Calculations on the Mg_Zr-Ta_Zr associate in monoclinic ZrO2 (charge -2, spin 1/2, about C1 symmetry, nucleus: Zr with 7 O at 1.98 to 2.37 Å, 3.87 Å from the atom with the most spin) with r2SCAN on HSE06 geometries (remark: not checked against measurements) yield a quadrupole coupling eQVzz/h of ⁹¹Zr of -31.5 MHz. With HSE06, we obtain for Sc on Hf's site next to Sc on Hf's site in HfZrO4 [Pc] (polar orthorhombic phase, Hf and Zr in alternate (001) planes, charge -1, spin 1/2, about C1 symmetry, nucleus: Zr with 7 O at 2.04 to 2.25 Å, 2.25 Å from the atom with the most spin) (remark: this charge is never the stable one) a quadrupole coupling eQVzz/h of ⁹¹Zr of -32.8 MHz, a field-gradient asymmetry η of 0.31, a net spin on the atom (in its Voronoi cell) of -0.010 electrons, a net s spin on the atom (in its PAW sphere) of -0.002 electrons and a net d spin on the atom (in its PAW sphere) of -0.008 electrons.